| crystal | symmetry | system | theory | remark | E_f [eV] |
|---|---|---|---|---|---|
| FeB-type SiTi | - | neutral Ti-on-Si antisite defect, supercell size: 32 atoms, chemical potential limit: Ti-rich | r2SCAN | - | 1.26 |
| B1 CdO | - | neutral O self-interstitial, supercell size: 32 atoms, chemical potential limit: Cd-rich | PET-OMat-S (machine-learned potential) | - | 3.50 |
| O2Si | Ima2, orthorhombic | neutral O vacancy (site 3 of 3), supercell size: 36 atoms, chemical potential limit: Si-rich | PET-OMat-S+D3(BJ) (machine-learned potential) | - | 1.17 |
| AlAsInSb | Pmm2, orthorhombic | neutral In-on-Al antisite defect, 32-atom cell, μ_i = μ_i(pure element) | MACE-MPA-0 (machine-learned potential) | - | 0.27 |
| GeSiTi2 | Pmmm, orthorhombic | neutral Si vacancy, 32-atom cell, μ_i = μ_i(pure element) | PBEsol | - | 2.10 |
| Ge3As4 | P-43m | neutral Ge-on-As antisite, 28-atom cell, Ge-rich | PBE | - | 0.68 |
| C2SiZr | R3m, rhombohedral | neutral C-on-Si antisite defect, 28-atom cell, μ_i = μ_i(pure element) | SevenNet-l3i5 (machine-learned potential) | - | 4.46 |
| GaInPSb | Pmm2, orthorhombic | neutral Li interstitial defect, 32-atom cell, μ_i = μ_i(pure element) | BLYP | doubtful: it includes the strain energy of another functional's geometry | 0.08 |
| Cd2Sb2Te5 | P-3m1 | neutral Te interstitial, 36-atom cell, from the pure elements | PBEsol+D3(BJ) | doubtful: it includes the strain energy of another functional's geometry | 2.18 |
| InCu7O4 | C2/m | neutral O vacancy (3-fold site), 24-atom cell, from the pure elements | PBEsol | - | 2.24 |
| As2Sc2Se2Zr | Pmmm, orthorhombic | neutral Sc-on-Se antisite defect (next to 2 Sc and 2 Zr), 28-atom cell, μ_i = μ_i(pure element) | MACE-MPA-0 (machine-learned potential) | - | -1.03 |
| N2TiZr | P4/mmm, tetragonal | neutral Zr vacancy, 32-atom cell, μ_i = μ_i(pure element) | r2SCAN | - | 3.58 |
| SiGe | Pmma | neutral Cu interstitial, 32-atom cell, Si-rich | PBEsol | - | 1.56 |
| MoN2V | P6_3/mmc, hexagonal | neutral vanadium vacancy, 32-atom cell, μ_i = μ_i(pure element) | PET-OMat-S (machine-learned potential) | - | 4.00 |
| InN5Sc4 | R-3m, rhombohedral | neutral N vacancy (site 3 of 3), 30-atom cell, μ_i = μ_i(pure element) | PBE | doubtful: it includes the strain energy of another functional's geometry | 4.03 |
| H6KLaZn | P3m1, trigonal | neutral K vacancy, 54-atom cell, μ_i = μ_i(pure element) | PBE | doubtful: it includes the strain energy of another functional's geometry | 1.94 |
| Hf2Se6Zr | R-3, rhombohedral | neutral Zr self-interstitial, 36-atom cell, μ_i = μ_i(pure element) | MACE-MPA-0 (machine-learned potential) | doubtful: it includes the strain energy of another functional's geometry | -1.74 |
| C2NbTa | P-6m2, hexagonal | neutral Nb vacancy, 32-atom cell, μ_i = μ_i(pure element) | SCAN | doubtful: it includes the strain energy of another functional's geometry | 4.45 |
| AsGaInP | R3m, rhombohedral | neutral P vacancy, 28-atom cell, μ_i = μ_i(pure element) | SevenNet-0 (machine-learned potential) | - | 1.67 |
| SnSi6Ge7 | R3 | neutral Sn-on-Si antisite (site 1 of 2), 28-atom cell, from the pure elements | LDA | - | 0.26 |
| HfN3TiZr | Imm2, orthorhombic | neutral Ti vacancy, 30-atom cell, μ_i = μ_i(pure element) | PBEsol | - | 2.69 |
| AlGa2InO6 | R3, rhombohedral | neutral Al-on-In antisite defect, 40-atom cell, μ_i = μ_i(pure element) | PBEsol | - | -3.47 |
| CaLiN | Pnma, orthorhombic | neutral Ca vacancy, 24-atom cell, μ_i = μ_i(pure element) | rSCAN | doubtful: it includes the strain energy of another functional's geometry | 4.51 |
| Al4CuIrRu2 | Pmmm, orthorhombic | neutral Al vacancy (next to 4 Cu and 4 Ru), 32-atom cell, μ_i = μ_i(pure element) | MACE-MPA-0 (machine-learned potential) | - | 2.79 |
| tetragonal Pt2Si | - | neutral Pt vacancy, supercell size: 24 atoms, chemical potential limit: Si-rich | PBEsol | - | 0.76 |
| BiSb3Te6 | P1, triclinic | neutral Te vacancy (site 5 of 6), 30-atom cell, μ_i = μ_i(pure element) | LDA | doubtful: it includes the strain energy of another functional's geometry | 1.63 |
| Pt4SSe7 | - | neutral Pt-on-Se antisite (site 1 of 5) in a sheet, 24-atom cell, from the pure elements | PBE | - | 1.98 |
| CGe3Si6 | Cm, monoclinic | neutral H interstitial defect, 30-atom cell, μ_i = μ_i(pure element) | PET-OMat-S (machine-learned potential) | - | -0.25 |
| zinc-blende CdS | F-43m | neutral Cd vacancy, 32-atom cell, Cd-rich | PBE | - | 4.05 |
| A15 Mo3Si | - | neutral Si vacancy, supercell size: 32 atoms, chemical potential limit: Si-rich | PBE | - | 3.41 |
| GaInSb2 | P3m1, trigonal | neutral Sb-on-In antisite defect, 36-atom cell, μ_i = μ_i(pure element) | SevenNet-0+D3(BJ) (machine-learned potential) | - | 0.72 |
| BrC2IY2 | - | neutral Y vacancy (site 1 of 2) in a sheet, 24-atom cell, μ_i = μ_i(pure element) | PET-OMAD-S (machine-learned potential) | - | 4.66 |